When NbWMo2Se8 (space group P-6m2) is calculated with TPSS, the theoretical band gap is 0.00 eV.

When K4NaCl5 (space group R-3m) (+2.4% biaxial strain in the (0001) plane) is calculated with DFT (PBE), the ε⊥ (normal to the (0001) plane) is -2.181 %.

When tetragonal barium titanate is calculated with GW (G₀W₀@PBE), the theoretical band gap is 3.36 eV. As measured, BaTiO3 (P4mm) has a band gap of 3.3 eV (perovskite, approximate).

When W4SSe7 (space group P3m1) (+1.2% biaxial strain in the (0001) plane) is calculated with PBE+D3(BJ), the theoretical band gap is 0.67 eV.

When LaYGa2O6 (space group P4/mmm) is calculated with DFT (PBEsol) (remark: doubtful), the reciprocal of the direction-averaged inverse hole effective mass is 0.851 m_e.

We ran HSE06@PBE on a two-dimensional crystal of WS2 (tungsten disulfide) and found that its theoretical band gap is 2.34 eV.

When PbSnPSb (space group R3m) is calculated with LAK, the density of electronic states g(E) within roughly 0.2 eV on either side of the Fermi level is 0.453 states/eV per atom and the Fermi velocity averaged over the Fermi surface is 7.189 10⁵ m/s.

When Ti3V2N5 (space group R-3m) (at 10 GPa) is calculated with TPSS (remark: doubtful), the density of electronic states g(E) within roughly 0.2 eV on either side of the Fermi level is 0.479 states/eV per atom.